Calculated properties

Crystal  Space group  System  Method  Remark  Result
Si  -  Se–Sn complex (SeSi–SnSi), spin-polarized, total moment 1 μB at charge state +1 and 0 μB at charge state 0  HISS  -  total mass-weighted distortion ΔQ (+1/0) 0.35 amu^½ Å; max. atomic displacement, +1/0 0.02 Å
HfSiO4  I41/amd  Bi on Hf's site, net spin 1 μB at charge 0 and 0 μB at charge -1  HISS  -  total mass-weighted distortion ΔQ (0/-1) 1.56 amu^½ Å; max. atomic displacement, 0/-1 0.09 Å
V_Si near the Al₂O₃/Si(001) interface  -  1.8 Å into the Si from interface 2, the lower (001) face of Si against Al2O3, at a site bonded to 4 Si  HSE06 hybrid DFT  one site in one model; a nearby site is lower; a lower state of another sort isn't counted; the defect moves or rebonds away from this site; includes a wider rearrangement of the stack; the carrier is trapped on other atoms nearby; this method missed its lab check; includes rebonding  mass-weighted distortion ΔQ (0/-1) 15.7 amu^½ Å
H interstitial close to the Si(111)/Si₃N₄ interface  -  d = 2.4 Å into Si from interface 1, 1-fold Si coordination for q = +1, 1-fold for q = -1  HSE06 hybrid DFT  one site in one model; one charge is only metastable; this method missed its lab check; includes rebonding  mass-weighted distortion ΔQ (+1/-1) 7.6 amu^½ Å
zinc-blende GaP  F-43m  Ag on Ga's site, net spin 2 μB at charge 0 and 1 μB at charge -1  HISS  the spin is unsure  total mass-weighted distortion ΔQ (0/-1) 1.92 amu^½ Å; max. atomic displacement, 0/-1 0.07 Å
cubic diamond (C)  -  Li substitutional (LiC), spin-polarized, total moment 3 μB at charge state 0 and 2 μB at charge state -1  HSE06 hybrid DFT  the spin is unsure  total mass-weighted distortion ΔQ (0/-1) 0.43 amu^½ Å; max. atomic displacement, 0/-1 0.07 Å
H at an interstitial site near the interface between the MoS₂ monolayer and its amorphous Al₂O₃ overlayer  -  site in a-Al₂O₃ at 5.7 Å from interface no. 2, bound to 1 O in the +1 state and to 2 Al in the -1 state  HSE06+D3(BJ)  one site in one model; a metastable level; this method missed its lab check; includes rebonding  mass-weighted distortion ΔQ (0/-1) 5.0 amu^½ Å
monoclinic Ga₂O₃  -  Ca–vacancy complex (CaGa–VGa), on two Ga sites with 4 and 6 O neighbours (mean bond lengths 1.84 and 2.00 Å, respectively), total moment 2 μB at q = +2 and 1 μB at q = +1, metastable geometry at q = +2 and +1  HISS  one charge is never the lowest (negative U); the same atoms are lower as another defect; may be a broken-symmetry spin state  total mass-weighted distortion ΔQ (+2/+1) 2.64 amu^½ Å; max. atomic displacement, +2/+1 0.21 Å